Calculated properties

Compound  Space group  Case  Theory  Remark  Result
Ba1 Gd2 O5 Pd1  No. 127  -  r2SCAN  -  energy above hull 0.0 meV/atom; cohesive energy 6.05 eV/atom; density 8.25 g/cm³
F2 Mn1 O8 P2 V1  No. 2  -  r2SCAN+U  -  highest phonon frequency 1212 cm-1; highest longitudinal phonon frequency at gamma 1191 cm-1; mean phonon frequency 473 cm-1; Debye temperature of the mean phonon frequency 908 K; widest phonon gap 185 cm-1; zero point energy 88.0 meV/atom
CdInPSe  R3m  -  r2SCAN+rVV10 and r2SCAN  signs depend on the cell's orientation  piezoelectric strain coefficient (d15) -2.1 pC/N; piezoelectric strain coefficient (d22) -1.5 pC/N; piezoelectric strain coefficient (d31) -1.3 pC/N; piezoelectric strain coefficient (d33) 2.5 pC/N
Cr1 O7 Rb1 V2  No. 13  -  r2SCAN+U  -  rms displacement at 298 K (Rb, a) 0.135 Å; rms displacement at 298 K (Rb, b) 0.116 Å; rms displacement at 298 K (Rb, c) 0.116 Å; rms displacement at 298 K (Cr, a) 0.080 Å; rms displacement at 298 K (Cr, b) 0.059 Å; rms displacement at 298 K (Cr, c) 0.060 Å
Ag3 P11  No. 8  free carriers (electrons)  HSE06 with spin–orbit coupling  -  highest power factor over relaxation time (300 K) 15 ×10¹⁰ W/(m K² s); highest power factor over relaxation time (600 K) 31 ×10¹⁰ W/(m K² s); highest power factor over relaxation time (900 K) 43 ×10¹⁰ W/(m K² s)
O5 Te2  No. 4  calculated at 300 K  r2SCAN  -  lattice thermal conductivity (a) 7.0 W/(m K); lattice thermal conductivity (b) 9.2 W/(m K); lattice thermal conductivity (c) 3.4 W/(m K)
Pb1 S4 Tl2 Zr1  No. 15  -  r2SCAN and r2SCAN+rVV10  -  static permittivity 34.9
Ag2 S2 Se2 Si1 Sr1  No. 5  -  r2SCAN  -  largest Pockels coefficient 3.23 pm/V; largest n3r 49.6 pm/V; largest n3r over the permittivity along the field 3.34 pm/V